Relaxed structures from a DFT study of AlCpI adsorbed on Al/Cu-terminated θ-CuAl2(101)

They can include metastable forms and reference structures, such as a clean host or a free molecule. Learned potentials proposed many of the starting structures, and made any amorphous part.

A slab (Al49C5Cu24H5I), relaxed in rev-vdW-DF2 with the first 30 atoms held:
84
Lattice="12.0884 0 0 -3.0221 11.6434 0 0 0 25" pbc="T T F"
Al 3.979 2.763 6
Al 10.023 2.763 6
Al 0.957 6.644 6
Al 7.001 6.644 6
Al -2.065 10.525 6
Al 3.979 10.525 6
Cu 0 1.254 6.348
Cu 6.044 1.254 6.348
Cu 3.022 5.135 6.348
Cu 9.066 5.135 6.348
Cu 0 9.016 6.348
Cu 6.044 9.016 6.348
Al 0.957 3.626 6.696
Al 7.001 3.626 6.696
Al 3.979 7.507 6.696
Al 10.023 7.507 6.696
Al 0.957 11.388 6.696
Al 7.001 11.388 6.696
Al 2.065 1.235 7.896
Al 8.11 1.235 7.896
Al -0.957 5.116 7.896
Al 5.088 5.116 7.896
Al 2.065 8.997 7.896
Al 8.11 8.997 7.896
Cu 3.022 3.607 8.244
Cu 9.066 3.607 8.244
Cu 0 7.488 8.244
Cu 6.044 7.488 8.244
Cu 3.022 11.369 8.244
Cu 9.066 11.369 8.244
Al 5.064 2.08 8.579
Al 11.106 2.079 8.584
Al 2.024 5.937 8.58
Al 8.075 5.955 8.587
Al -0.969 9.855 8.594
Al 5.071 9.858 8.573
Al 7.02 3.554 9.729
Al 10.016 7.447 9.736
Al 3.97 7.463 9.665
Al 0.964 3.547 9.752
Al 0.975 11.348 9.757
Al 7.017 11.333 9.754
Cu 9.051 2.032 10.149
Cu 2.992 9.822 10.138
Cu 9.057 9.804 10.136
Cu 3.01 2.037 10.155
Cu -0.034 5.923 10.155
Cu 6.019 5.941 10.183
Al 0.978 0.484 10.503
Al 6.999 0.495 10.515
Al 3.995 4.357 10.522
Al 10.031 4.357 10.51
Al 0.937 8.265 10.474
Al 7.028 8.258 10.495
Al 2.015 5.84 11.579
Al 8.106 5.873 11.613
Al 5.071 9.759 11.583
Al 5.044 1.985 11.655
Al 11.086 1.976 11.652
Al -1.023 9.749 11.675
Cu 3.071 8.164 11.899
Cu 3.046 0.415 12.045
Cu 9.086 0.411 12.037
Cu 0.013 4.292 12.017
Cu 6.095 4.278 11.969
Cu 9.084 8.181 12.02
Al 1.647 2.498 12.346
Al 7.709 2.493 12.346
Al -1.325 6.436 12.348
Al 1.642 10.243 12.336
Al 7.729 10.284 12.332
Al 4.705 6.447 12.359
Al 2.399 8.076 14.081
H 6.839 7.587 14.261
H 5.578 5.195 14.57
C 5.135 6.179 14.735
C 5.841 7.438 14.677
I 0.161 7.318 15.147
C 5.042 8.417 15.242
H 5.285 9.475 15.329
C 3.904 6.399 15.385
H 3.175 5.637 15.659
C 3.807 7.806 15.674
H 3.156 8.215 16.454

A slab (Al49C5Cu24H5I), relaxed in rev-vdW-DF2 with the first 30 atoms held:
84
Lattice="12.0884 0 0 -3.0221 11.6434 0 0 0 25" pbc="T T F"
Al 3.979 2.763 6
Al 10.023 2.763 6
Al 0.957 6.644 6
Al 7.001 6.644 6
Al -2.065 10.525 6
Al 3.979 10.525 6
Cu 0 1.254 6.348
Cu 6.044 1.254 6.348
Cu 3.022 5.135 6.348
Cu 9.066 5.135 6.348
Cu 0 9.016 6.348
Cu 6.044 9.016 6.348
Al 0.957 3.626 6.696
Al 7.001 3.626 6.696
Al 3.979 7.507 6.696
Al 10.023 7.507 6.696
Al 0.957 11.388 6.696
Al 7.001 11.388 6.696
Al 2.065 1.235 7.896
Al 8.11 1.235 7.896
Al -0.957 5.116 7.896
Al 5.088 5.116 7.896
Al 2.065 8.997 7.896
Al 8.11 8.997 7.896
Cu 3.022 3.607 8.244
Cu 9.066 3.607 8.244
Cu 0 7.488 8.244
Cu 6.044 7.488 8.244
Cu 3.022 11.369 8.244
Cu 9.066 11.369 8.244
Al 5.068 2.077 8.577
Al 11.107 2.081 8.59
Al 2.054 5.966 8.602
Al 8.073 5.956 8.597
Al -0.972 9.841 8.589
Al 5.08 9.852 8.588
Al 10.024 7.44 9.739
Al 4.003 7.469 9.742
Al 0.952 3.566 9.75
Al 6.994 3.572 9.757
Al 0.968 11.32 9.753
Al 7.008 11.339 9.759
Cu 2.986 2.031 10.136
Cu 9.045 2.059 10.149
Cu -0.034 5.913 10.129
Cu 3.014 9.802 10.146
Cu 9.052 9.809 10.137
Cu 6.04 5.922 10.206
Al 0.947 0.487 10.499
Al 7.038 0.473 10.492
Al 3.961 4.36 10.473
Al 7.03 8.227 10.535
Al 0.97 8.252 10.494
Al 9.957 4.418 10.562
Al 5.039 1.94 11.567
Al 11.066 1.999 11.643
Al 5.058 9.749 11.642
Al -0.983 9.768 11.637
Al 1.978 5.872 11.654
Al 8.038 5.91 11.836
Cu 3.034 0.424 12.029
Cu 9.082 0.426 12.044
Cu 0.001 4.303 12.027
Cu 3.032 8.194 12.032
Cu 9.135 8.223 12.018
Cu 5.997 4.247 12.058
Al 1.609 2.481 12.318
Al 7.699 2.499 12.337
Al -1.291 6.45 12.326
Al 4.609 6.362 12.294
Al 1.671 10.289 12.344
Al 7.717 10.298 12.331
Al 5.491 4.754 14.38
H 3.926 2.131 14.645
I 7.699 6.425 14.744
H 2.455 4.379 14.789
C 4.168 3.018 15.228
C 3.395 4.196 15.307
C 5.362 3.216 15.989
H 6.163 2.494 16.126
C 4.095 5.138 16.118
H 3.768 6.147 16.356
C 5.298 4.52 16.566
H 6.053 4.974 17.2

A slab (Al49C5Cu24H5I), relaxed in rev-vdW-DF2 with the first 30 atoms held:
84
Lattice="12.0884 0 0 -3.0221 11.6434 0 0 0 25" pbc="T T F"
Al 3.979 2.763 6
Al 10.023 2.763 6
Al 0.957 6.644 6
Al 7.001 6.644 6
Al -2.065 10.525 6
Al 3.979 10.525 6
Cu 0 1.254 6.348
Cu 6.044 1.254 6.348
Cu 3.022 5.135 6.348
Cu 9.066 5.135 6.348
Cu 0 9.016 6.348
Cu 6.044 9.016 6.348
Al 0.957 3.626 6.696
Al 7.001 3.626 6.696
Al 3.979 7.507 6.696
Al 10.023 7.507 6.696
Al 0.957 11.388 6.696
Al 7.001 11.388 6.696
Al 2.065 1.235 7.896
Al 8.11 1.235 7.896
Al -0.957 5.116 7.896
Al 5.088 5.116 7.896
Al 2.065 8.997 7.896
Al 8.11 8.997 7.896
Cu 3.022 3.607 8.244
Cu 9.066 3.607 8.244
Cu 0 7.488 8.244
Cu 6.044 7.488 8.244
Cu 3.022 11.369 8.244
Cu 9.066 11.369 8.244
Al 5.075 2.099 8.566
Al 11.104 2.084 8.582
Al 2.033 5.954 8.574
Al 8.091 5.964 8.59
Al -0.969 9.84 8.598
Al 5.047 9.843 8.592
Al 0.965 3.569 9.748
Al 3.991 7.432 9.702
Al 0.958 11.372 9.726
Al 7.024 3.565 9.755
Al 10.033 7.434 9.765
Al 7.006 11.325 9.75
Cu 9.058 2.034 10.146
Cu 2.994 2.053 10.136
Cu -0.022 5.907 10.149
Cu 6.03 5.913 10.144
Cu 9.037 9.798 10.138
Cu 2.974 9.827 10.198
Al 0.948 0.5 10.483
Al 7.03 0.487 10.492
Al 3.983 4.37 10.509
Al 10.03 4.361 10.503
Al 0.954 8.218 10.501
Al 7.021 8.232 10.501
Al 5.083 2.008 11.544
Al 2.016 5.842 11.642
Al -1.04 9.744 11.604
Al 5.061 9.734 11.602
Al 11.067 1.978 11.662
Al 8.065 5.87 11.656
Cu 3.065 8.127 11.938
Cu 3.03 0.437 12.008
Cu 9.084 0.404 12.035
Cu 0.007 4.289 12.036
Cu 6.084 4.301 12.031
Cu 9.085 8.177 12.04
Al 1.601 2.471 12.349
Al 7.715 2.497 12.346
Al -1.375 6.372 12.348
Al 4.691 6.379 12.338
Al 1.553 10.222 12.311
Al 7.703 10.259 12.341
Al 3.777 1.241 14.059
H 1.937 8.671 14.353
H 3.767 10.669 14.481
C 1.736 9.705 14.646
C 2.73 10.72 14.811
I 3.645 3.538 15.233
H -0.401 9.604 15.303
C 0.537 10.155 15.26
C 5.167 0.157 15.493
C 0.762 11.44 15.781
H 5.698 1.02 15.891
H 3.112 0.347 16.44

A slab (Al49C5Cu24H5I), relaxed in rev-vdW-DF2 with the first 30 atoms held:
84
Lattice="12.0884 0 0 -3.0221 11.6434 0 0 0 25" pbc="T T F"
Al 3.979 2.763 6
Al 10.023 2.763 6
Al 0.957 6.644 6
Al 7.001 6.644 6
Al -2.065 10.525 6
Al 3.979 10.525 6
Cu 0 1.254 6.348
Cu 6.044 1.254 6.348
Cu 3.022 5.135 6.348
Cu 9.066 5.135 6.348
Cu 0 9.016 6.348
Cu 6.044 9.016 6.348
Al 0.957 3.626 6.696
Al 7.001 3.626 6.696
Al 3.979 7.507 6.696
Al 10.023 7.507 6.696
Al 0.957 11.388 6.696
Al 7.001 11.388 6.696
Al 2.065 1.235 7.896
Al 8.11 1.235 7.896
Al -0.957 5.116 7.896
Al 5.088 5.116 7.896
Al 2.065 8.997 7.896
Al 8.11 8.997 7.896
Cu 3.022 3.607 8.244
Cu 9.066 3.607 8.244
Cu 0 7.488 8.244
Cu 6.044 7.488 8.244
Cu 3.022 11.369 8.244
Cu 9.066 11.369 8.244
Al 5.068 2.077 8.577
Al 11.107 2.08 8.59
Al 2.054 5.966 8.603
Al 8.073 5.956 8.597
Al -0.972 9.842 8.588
Al 5.08 9.853 8.587
Al 10.024 7.44 9.739
Al 4.003 7.471 9.742
Al 0.952 3.565 9.75
Al 6.995 3.573 9.757
Al 0.968 11.32 9.753
Al 7.008 11.339 9.76
Cu 2.986 2.031 10.136
Cu 9.044 2.059 10.149
Cu -0.034 5.913 10.128
Cu 3.014 9.802 10.146
Cu 9.052 9.809 10.136
Cu 6.04 5.922 10.206
Al 0.947 0.487 10.498
Al 7.037 0.474 10.492
Al 3.961 4.36 10.474
Al 7.03 8.227 10.536
Al 0.97 8.252 10.493
Al 9.957 4.417 10.562
Al 5.038 1.94 11.569
Al 11.066 1.999 11.642
Al 5.058 9.749 11.641
Al -0.983 9.767 11.637
Al 1.977 5.873 11.655
Al 8.04 5.909 11.835
Cu 3.034 0.423 12.03
Cu 9.082 0.426 12.044
Cu 0.002 4.302 12.027
Cu 3.031 8.195 12.032
Cu 9.135 8.222 12.018
Cu 5.996 4.247 12.059
Al 1.609 2.478 12.318
Al 7.697 2.498 12.338
Al 4.608 6.364 12.291
Al -1.289 6.451 12.325
Al 1.671 10.289 12.344
Al 7.717 10.298 12.331
Al 5.487 4.765 14.38
H 4.026 2.095 14.693
H 2.453 4.277 14.731
I 7.716 6.404 14.746
C 4.215 3.01 15.252
C 3.387 4.152 15.276
C 5.379 3.286 16.035
C 4.023 5.15 16.072
H 6.209 2.606 16.216
H 3.645 6.151 16.268
C 5.241 4.603 16.568
H 5.959 5.112 17.204

A slab (Al49C5Cu24H5I), relaxed in rev-vdW-DF2 with the first 30 atoms held:
84
Lattice="12.0884 0 0 -3.0221 11.6434 0 0 0 25" pbc="T T F"
Al 3.979 2.763 6
Al 10.023 2.763 6
Al 0.957 6.644 6
Al 7.001 6.644 6
Al -2.065 10.525 6
Al 3.979 10.525 6
Cu 0 1.254 6.348
Cu 6.044 1.254 6.348
Cu 3.022 5.135 6.348
Cu 9.066 5.135 6.348
Cu 0 9.016 6.348
Cu 6.044 9.016 6.348
Al 0.957 3.626 6.696
Al 7.001 3.626 6.696
Al 3.979 7.507 6.696
Al 10.023 7.507 6.696
Al 0.957 11.388 6.696
Al 7.001 11.388 6.696
Al 2.065 1.235 7.896
Al 8.11 1.235 7.896
Al -0.957 5.116 7.896
Al 5.088 5.116 7.896
Al 2.065 8.997 7.896
Al 8.11 8.997 7.896
Cu 3.022 3.607 8.244
Cu 9.066 3.607 8.244
Cu 0 7.488 8.244
Cu 6.044 7.488 8.244
Cu 3.022 11.369 8.244
Cu 9.066 11.369 8.244
Al 5.07 2.083 8.591
Al 11.099 2.073 8.574
Al 2.025 5.962 8.591
Al 8.099 5.959 8.6
Al 5.06 9.847 8.582
Al -0.969 9.861 8.565
Al 0.969 3.551 9.701
Al 3.986 7.443 9.75
Al 10.025 7.492 9.73
Al 7.009 11.332 9.748
Al 7.012 3.554 9.766
Al 0.98 11.328 9.754
Cu 3.008 2.032 10.145
Cu 9.045 2.028 10.149
Cu 6.019 5.918 10.14
Cu 3.015 9.796 10.145
Cu 9.038 9.815 10.136
Cu -0.047 5.945 10.197
Al 0.961 0.491 10.509
Al 7.007 0.481 10.503
Al 4.003 4.35 10.5
Al 10.019 4.341 10.503
Al 0.988 8.248 10.492
Al 6.994 8.262 10.485
Al -0.957 9.771 11.537
Al 11.082 1.962 11.642
Al 2.043 5.85 11.597
Al 8.03 5.867 11.614
Al 5.043 1.99 11.658
Al 5.024 9.741 11.661
Cu 0.043 4.245 11.936
Cu 3.062 0.419 12.031
Cu 9.072 0.409 12.034
Cu 6.065 4.297 12.041
Cu 3.041 8.166 12.034
Cu 9.075 8.204 12.016
Al 1.669 2.498 12.337
Al 7.693 2.492 12.348
Al -1.455 6.355 12.312
Al 4.682 6.378 12.342
Al 7.644 10.236 12.349
Al 1.676 10.262 12.343
Al -2.246 9.048 14.048
H -0.925 4.877 14.37
H 0.851 6.927 14.407
C -1.149 5.911 14.643
C -0.177 6.955 14.769
I -2.429 11.349 15.213
C 9.747 6.337 15.288
H 8.826 5.763 15.366
C -0.769 8.026 15.452
C 9.953 7.636 15.784
H -0.252 8.913 15.819
H 9.288 8.176 16.459

A slab (Al49C5Cu24H5I), relaxed in rev-vdW-DF2 with the first 30 atoms held:
84
Lattice="12.0884 0 0 -3.0221 11.6434 0 0 0 25" pbc="T T F"
Al 3.979 2.763 6
Al 10.023 2.763 6
Al 0.957 6.644 6
Al 7.001 6.644 6
Al -2.065 10.525 6
Al 3.979 10.525 6
Cu 0 1.254 6.348
Cu 6.044 1.254 6.348
Cu 3.022 5.135 6.348
Cu 9.066 5.135 6.348
Cu 0 9.016 6.348
Cu 6.044 9.016 6.348
Al 0.957 3.626 6.696
Al 7.001 3.626 6.696
Al 3.979 7.507 6.696
Al 10.023 7.507 6.696
Al 0.957 11.388 6.696
Al 7.001 11.388 6.696
Al 2.065 1.235 7.896
Al 8.11 1.235 7.896
Al -0.957 5.116 7.896
Al 5.088 5.116 7.896
Al 2.065 8.997 7.896
Al 8.11 8.997 7.896
Cu 3.022 3.607 8.244
Cu 9.066 3.607 8.244
Cu 0 7.488 8.244
Cu 6.044 7.488 8.244
Cu 3.022 11.369 8.244
Cu 9.066 11.369 8.244
Al 5.075 2.099 8.588
Al 11.111 2.086 8.579
Al 2.063 5.97 8.597
Al 8.091 5.963 8.582
Al -0.972 9.829 8.604
Al 5.048 9.831 8.587
Al 0.971 3.57 9.749
Al 7.017 3.591 9.738
Al 7.014 11.321 9.742
Al 0.941 11.374 9.687
Al 3.999 7.437 9.793
Al 10.033 7.436 9.767
Cu 9.034 2.032 10.128
Cu 3.008 2.051 10.131
Cu -0.016 5.919 10.143
Cu 9.054 9.799 10.145
Cu 6.03 5.91 10.15
Cu 2.977 9.808 10.193
Al 0.965 0.498 10.487
Al 6.988 0.479 10.504
Al 4.008 4.355 10.484
Al 10.008 4.371 10.516
Al 0.974 8.244 10.523
Al 7.043 8.21 10.487
Al 5.082 9.735 11.534
Al 11.111 2.019 11.568
Al 2.031 5.833 11.63
Al 4.989 1.959 11.705
Al 8.056 5.864 11.653
Al -1.008 9.769 11.666
Cu 9.121 0.395 12.012
Cu 2.972 0.457 12.015
Cu 0.012 4.308 12.038
Cu 6.058 4.276 12.04
Cu 9.102 8.169 12.047
Cu 3.08 8.139 12.079
Al 1.648 10.433 12.246
Al 1.676 2.548 12.337
Al 7.642 2.474 12.271
Al 7.695 10.188 12.337
Al 4.68 6.297 12.377
Al -1.366 6.373 12.35
Al 9.504 1.29 14.109
I 2.564 9.395 14.513
H 0.064 1.484 15.361
H 10.62 3.707 15.362
C 11.102 1.533 15.642
C 10.291 2.708 15.643
C 10.281 0.432 16.017
C 8.972 2.331 16.027
H 8.112 2.993 16.084
H 7.574 11.037 16.075
C 8.962 0.923 16.248
H 8.095 0.323 16.514
